{"compound": "reaction of adsorbed CH3OH with adsorbed O to give adsorbed CH3O and adsorbed OH on Ru(0001) pre-covered with 9.8 O atoms per nm²", "system": "cell cross-section 1.02 nm^2", "method": "harmonic transition-state theory on r2SCAN+rVV10//rev-vdW-DF2", "remark": "the same calculation in rev-vdW-DF2 missed its lab check on clean surfaces' barriers", "log10 of the forward rate coefficient in s⁻¹ per surface site at 200 °C, for unit coverages of the reactants": 9.8, "log10 of the forward rate coefficient in s⁻¹ per surface site at 300 °C, for unit coverages of the reactants": 10.3, "log10 of the forward rate coefficient in s⁻¹ per surface site at 400 °C, for unit coverages of the reactants": 10.7, "lg(k_rev/s⁻¹) at 300 °C, site-normalised, unit coverages": 11.8}
{"compound": "the reaction Ti(N(CH3)2)2Cl2* → Ti(N(CH3)2)Cl2* + N(CH3)2* on Al-terminated Al3Ti(110) precovered with 7.1 CH3 per nm²", "system": "1.4 nm² cell", "method": "harmonic transition-state theory on optB88-vdW//rev-vdW-DF2", "remark": "the same calculation in rev-vdW-DF2 missed its lab check on clean surfaces' barriers; an adsorbed state may be short-lived; the layer has a lower arrangement that the search missed; the layer rearranges into a higher form than its reference, and a lower one may exist; the search may have missed a lower arrangement of the layer; the layer is metastable; only an estimate, as no saddle converged; may be too fast, as any rise to the separated fragments isn't counted", "base-10 logarithm of the forward reaction rate constant in s⁻¹ at 200 °C": -24.5, "base-10 logarithm of the forward reaction rate constant in s⁻¹ at 300 °C": -18.6, "base-10 logarithm of the forward reaction rate constant in s⁻¹ at 400 °C": -14.4}
{"compound": "reaction HfHCpN* → HfHN* + (Cp)* on Hf/N-terminated HfN(100)", "method": "harmonic transition-state theory on r2SCAN+rVV10//rev-vdW-DF2", "remark": "the same calculation in rev-vdW-DF2 missed its lab check on barriers; DFT didn't follow the whole path", "base-10 logarithm of the forward reaction rate constant in s⁻¹ at 200 °C": -3.8, "base-10 logarithm of the forward reaction rate constant in s⁻¹ at 300 °C": -0.8, "base-10 logarithm of the forward reaction rate constant in s⁻¹ at 400 °C": 1.2, "lg(k_rev/s⁻¹) at 300 °C, site-normalised, unit coverages": 5.7}
{"compound": "reaction Si3H8* → SiH3SiH2* + SiH3* on Ru/Si-terminated CsCl-type RuSi(110) precovered with 2.1 tmm per nm²", "system": "0.97 nm² cell, tmm: trimethylenemethane", "method": "harmonic transition-state theory on r2SCAN+rVV10//rev-vdW-DF2", "remark": "the same calculation in rev-vdW-DF2 missed its lab check on clean surfaces' barriers; an adsorbate has partly split; it may split as it lands; the barrier may be far too high, as the path may not begin at the reactant's lowest pose; the layer rearranges into a higher form than its reference, and a lower one may exist", "base-10 logarithm of the forward reaction rate constant in s⁻¹ at 200 °C": -9.7, "base-10 logarithm of the forward reaction rate constant in s⁻¹ at 300 °C": -5.5, "base-10 logarithm of the forward reaction rate constant in s⁻¹ at 400 °C": -2.6}
{"compound": "reaction HI* → H* + I* on Ir(111) precovered with 1.9 (Cp) per nm²", "system": "cell cross-section 1.61 nm^2", "method": "harmonic transition-state theory on r2SCAN+rVV10//rev-vdW-DF2", "remark": "the same calculation in rev-vdW-DF2 missed its lab check on clean surfaces' barriers; the layer rearranges into a lower form than its reference; the layer has a lower arrangement that the search missed; counts from the reactant's rearranged layer; the top may be too high, as its layer is in a higher form than the reactant's; the saddle is mainly another motion than the bond's breaking", "base-10 logarithm of the forward reaction rate constant in s⁻¹ at 200 °C": 11.1, "base-10 logarithm of the forward reaction rate constant in s⁻¹ at 300 °C": 11.3, "base-10 logarithm of the forward reaction rate constant in s⁻¹ at 400 °C": 11.5}
{"compound": "reaction Si2H6* → 2 SiH3* on Ni/Si-terminated NiSi(111) precovered with 1.9 acac per nm²", "system": "1.54 nm² cell, acac: acetylacetonate", "method": "harmonic transition-state theory on rev-vdW-DF2", "remark": "this method missed its lab check on clean surfaces' barriers; the path may rise further; only an estimate, as no saddle converged", "base-10 logarithm of the forward reaction rate constant in s⁻¹ at 200 °C": 6.2, "base-10 logarithm of the forward reaction rate constant in s⁻¹ at 300 °C": 6.9, "base-10 logarithm of the forward reaction rate constant in s⁻¹ at 400 °C": 7.4, "lg(k_rev/s⁻¹) at 300 °C, site-normalised, unit coverages": -1.9, "log10 of the reactive sticking coefficient at 300 °C, neglecting site blocking by the layer": -4.6}
{"compound": "N2H4* → NH2NH* + H* on Mo(321) precovered with 10.8 F/nm²", "system": "cell cross-section 1.11 nm^2", "method": "harmonic transition-state theory on RPBE//rev-vdW-DF2", "remark": "the layer rearranges into a higher form than its reference, and a lower one may exist", "base-10 logarithm of the forward reaction rate constant in s⁻¹ at 200 °C": 3.8, "base-10 logarithm of the forward reaction rate constant in s⁻¹ at 300 °C": 5.3, "base-10 logarithm of the forward reaction rate constant in s⁻¹ at 400 °C": 6.3}
{"compound": "reaction Si2Cl6* → 2 SiCl3* on Si-terminated IrSi(011) (axes b < a < c) precovered with 7.6 Si per nm²", "system": "cell cross-section 1.57 nm^2", "method": "harmonic transition-state theory on r2SCAN+rVV10//rev-vdW-DF2", "remark": "the same calculation in rev-vdW-DF2 missed its lab check on clean surfaces' barriers; only an estimate, as no saddle converged; may be too fast, as any rise to the separated fragments isn't counted", "base-10 logarithm of the forward reaction rate constant in s⁻¹ at 200 °C": -0.8, "base-10 logarithm of the forward reaction rate constant in s⁻¹ at 300 °C": 1.7, "base-10 logarithm of the forward reaction rate constant in s⁻¹ at 400 °C": 3.4, "log10 of the reactive sticking coefficient at 300 °C": -10.4}